Q: What does HSE give for Co<sub>2</sub>Pd<sub>2</sub>Cu<sub>3</sub> (space group Imm2) (+2% uniaxial strain along [100], other dimensions held)?
A: The DOS within ~0.2 eV of E<sub>F</sub> is 0.289 states/eV per atom, the electron spin polarization in an energy window around E<sub>F</sub> is -31.26 % and the largest local spin magnetic moment μ<sub>spin</sub> is 2.432 μB.

Task: estimate the DFT-LDA result for Au<sub>2</sub>InBi (space group Pmmm).
Answer: DOS within ~0.2 eV of E<sub>F</sub> 0.410 states/eV per atom and mean carrier speed at the Fermi energy 10.80 10⁵ m/s

Task: estimate the r2SCAN+rVV10 result for Ni<sub>3</sub>AgCu<sub>2</sub>Al<sub>2</sub> (space group R3m) (on the lattice of Ni3AgCu2Sn2).
Answer: DOS within ~0.2 eV of E<sub>F</sub> 0.597 states/eV per atom

Q: What does PBEsol+SOC give for CeAgAuGa2 (space group P4/nmm)?
A: The DOS within ~0.2 eV of E<sub>F</sub> is 1.962 states/eV per atom, the largest local spin magnetic moment μ<sub>spin</sub> is 0.594 μB and the largest magnitude of the atomic orbital moment μ<sub>L</sub> is 0.662 μB.

Task: estimate the GGA-PBEsol result for VGaO<sub>3</sub> (space group R3c).
Answer: DOS within ~0.2 eV of E<sub>F</sub> 0.593 states/eV per atom, electron spin polarization in an energy window around E<sub>F</sub> 100 % and largest local spin magnetic moment μ<sub>spin</sub> 1.842 μB

Task: estimate the HSE result for Pb<sub>3</sub>Ge<sub>2</sub>Sn (space group I-4m2).
Answer: DOS within ~0.2 eV of E<sub>F</sub> 0.182 states/eV per atom

Task: estimate the GGA-PBEsol result for CaAuBi (space group P4/nmm).
Answer: DOS within ~0.2 eV of E<sub>F</sub> 0.266 states/eV per atom, polycrystalline shear modulus in the Voigt-Reuss-Hill approximation 11.24 GPa, E<sub>Hill</sub> 30.98 GPa, C<sub>11</sub> 68.40 GPa, C<sub>12</sub> 11.08 GPa and C<sub>13</sub> 40.57 GPa

Task: estimate the r2SCAN+D3(BJ) result for rhodium(IV) oxide (space group R-3m).
Answer: DOS within ~0.2 eV of E<sub>F</sub> 0.928 states/eV per atom and mean carrier speed at the Fermi energy 2.101 10⁵ m/s